Simulation summary

crystal; symmetry; case; method; volume [A^3/atom]
rhombohedral Ca3Ni7SiGe; R-3m; R-3m ordered phase, 0% dissimilar pairs; r2SCAN+rVV10; 14.6